First-principles data

- calcium rhenium oxide Ca11Re4O24 [I41]: hybrid DFT (HSE06) calculated Eg^dir 0.91 eV
- barium lanthanum oxide Ba5LaO6 [C2/m]: DFT (r2SCAN) C11 135 GPa, C12 54.7 GPa, C13 55.9 GPa, C22 131 GPa, C23 53.5 GPa, C33 133 GPa